At the r2SCAN meta-GGA level, Cu2MgZn6 in C2/m (fixed MgAu2Zn6 cell) shows a mean distance to the nearest neighbour of 2.617 Å and a mean distance from the Cu site to its 11 nearest neighbours of 2.784 Å. According to r2SCAN+D3(BJ), AuCl3 in P21/c ((001) biaxial strain, ε_∥ = +3%, ε_⊥ = 0) has a mean distance to the nearest neighbour of 2.284 Å, a shortest distance from Au to its first shell of neighbours of 2.258 Å and a longest distance from Au to its first shell of neighbours of 2.359 Å. According to DFT (PBEsol), Sn3Be2Se4Te in R3m (on the lattice of Cd3Be2Se4Te) has a mean distance to the nearest neighbour of 2.460 Å and a mean distance from the Sn site to its 4 nearest neighbours of 2.738 Å. At the r2SCAN meta-GGA level, Au2Pb3 in P63/mmc ((0001) biaxial strain, ε_∥ = +1%, ε_⊥ = 0) shows a mean distance to the nearest neighbour of 2.950 Å, a shortest distance from Au to its first shell of neighbours of 2.870 Å and a longest distance from Au to its first shell of neighbours of 3.122 Å. According to DFT (PBEsol), AuBi4Fe in P2/m (fixed FeAuSb4 cell) has a mean distance to the nearest neighbour of 2.525 Å and a mean distance from the Bi site to its first shell of neighbours of 2.644 Å. At the HSE06 hybrid DFT level, InNiGaF6 in P312 (remark: doubtful: two programs disagree under PBEsol) shows a mean distance to the nearest neighbour of 2.019 Å and a lattice constant c of 6.113 Å. At the r2SCAN meta-GGA level, FeNiPt2 in P4/mmm (shear strain of +4.5% between the [110] and [001] directions) shows a mean distance to the nearest neighbour of 2.609 Å, a shortest distance from Ni to its first shell of neighbours of 2.609 Å and a longest distance from Ni to its first shell of neighbours of 2.726 Å. At the r2SCAN meta-GGA level, V10CuAu in C2/m (+3% shear strain between [010] and [100]) shows a mean distance to the nearest neighbour of 2.484 Å, a shortest distance from Au to its first shell of neighbours of 2.616 Å and a longest distance from Au to its first shell of neighbours of 3.032 Å. At the DFT (PBEsol) level, As2BaMnNi in I-4m2 (magnetic ordering: UUD) shows a mean distance to the nearest neighbour of 2.571 Å. According to r2SCAN meta-GGA, Co2O3 in Ia-3 (fixed Mn2O3 cell) has a mean distance to the nearest neighbour of 1.918 Å and a mean distance from the Co site to its 6 nearest neighbours of 2.026 Å. According to r2SCAN meta-GGA, Ge4Ni6Pt in P3m1 (shear strain of +1.5% between the [11-20] and [0001] directions) has a mean distance to the nearest neighbour of 2.368 Å, a shortest distance from Ni to its first shell of neighbours of 2.269 Å and a longest distance from Ni to its first shell of neighbours of 3.202 Å. According to DFT (PBEsol), Li2RaSe4Si in I-42m (fixed Li2RaGeSe4 cell) has a mean distance to the nearest neighbour of 2.520 Å and a mean distance from the Si site to its 4 nearest neighbours of 2.291 Å. At the r2SCAN meta-GGA level, CdO5RhSr2 in Immm ((001) biaxial strain, ε_∥ = -2.25%, ε_⊥ = 0) shows a mean distance to the nearest neighbour of 2.137 Å, a shortest distance from Cd to its first shell of neighbours of 2.709 Å and a longest distance from Cd to its first shell of neighbours of 2.895 Å. According to r2SCAN meta-GGA, LaMgO4Y in Aem2 (fixed MgLaScO4 cell) has a mean distance to the nearest neighbour of 2.074 Å and a mean distance from the Y site to its 4 nearest neighbours of 2.287 Å. According to DFT (PBEsol), CuNi2Ru3 in P4mm (fixed Co3Ni2Cu cell) has a mean distance to the nearest neighbour of 2.412 Å and a mean distance from the Ru site to its 12 nearest neighbours of 2.481 Å. According to r2SCAN+D3(BJ), C12H8O4S4 in C2221 (+2.4% biaxial strain in the (001) plane, other dimensions held) has a mean distance to the nearest neighbour of 1.263 Å, a shortest distance from O to its first shell of neighbours of 0.973 Å and a longest distance from O to its first shell of neighbours of 1.449 Å.